First-principles data

Crystal & Symmetry & Case & Method & Nuclear quadrupole coupling constant (NQCC) of gallium-69 [MHz] & Local spin population from Voronoi analysis [electrons] \\
\hline
wurtzite GaN & P63mc & interstitial N, charge +1, spin 1, about Cs symmetry, nucleus: Ga with 4 N at 1.90 to 1.96 Å, 1.96 Å from the atom with the most spin & r2SCAN on HSE06 geometries & 42.4 & 0.034 \\